Computed values

formula; symmetry; method; remark; formation energy from the elements [eV atom⁻¹]; experiment
InNaSTe; Cc, No. 9; WC; doubtful: it includes the strain energy of another functional's geometry; -0.70; -
VCu2RbS4; Ama2, No. 40; optB88-vdW; doubtful: it includes the strain energy of another functional's geometry; -0.98; -
Pt6ZnGa; Cmmm; DFT (PBEsol); -; -0.30; -
PtVSSe3; Pm, No. 6; rVV10; -; -0.51; -
In2B3Sb5; R3m; DFT (PBEsol); -; 0.39; -
ordered NiSn1.25Ge0.75; P-43m, No. 215; hybrid DFT (HSE06); -; -0.14; -
Rb2LuGaBrCl5; P1; hybrid DFT (HSE06); -; -1.96; -
ordered CoGa0.5Al0.5; P4/mmm, No. 123; revTPSS; -; -0.50; -
SnMnNa2Br6; R3, No. 146; DFT (PBEsol); -; -1.17; -
AgLaOSe; P4/nmm, No. 129; MS1; -; -2.10; -
Cu3Ge; I4/mmm; DFT (PBEsol); -; -0.01; -
ordered GeS0.5Se1.5; P-1, No. 2; rev-vdW-DF2; -; -0.16; -
V6AlGe; Amm2; DFT (LDA); -; -0.23; -
IrMn7; I4/mmm, No. 139; DFT (PBEsol); doubtful; -0.08; -
CuSeO3; P-1, No. 2; r²SCAN+D3(BJ); not the ground state; -0.71; CuSeO3 (phase not stated): formation enthalpy -0.80199 eV/atom (single crystal, 298.15 K, solution calorimetry)
RbAsTe2; R3m, No. 160; PET-OMAD-S (machine-learned potential); -; -0.38; -
RhIrHfMg; F-43m, No. 216; BEEF-vdW; -; -0.86; -
Ga2Au2Se3Te; C2, No. 5; LAK; doubtful: it includes the strain energy of another functional's geometry; -0.39; -
GaIn3NAs3; R3m, No. 160; MS1; -; 0.09; -
Sn2Zn2SeTe3; R3m, No. 160; rev-vdW-DF2; -; -0.32; -
Pt8Zr; I4/mmm, No. 139; mBEEF; doubtful: it includes the strain energy of another functional's geometry; -0.53; -
NaSbO2; C2/c, No. 15; hybrid DFT (HSE06); -; -1.52; -
Y3ScC2; R-3m; DFT (r2SCAN); -; -0.49; -
Au3Cr; Pm-3m, No. 221; RPA@PBEsol; doubtful: it includes the strain energy of another functional's geometry; 0.02; -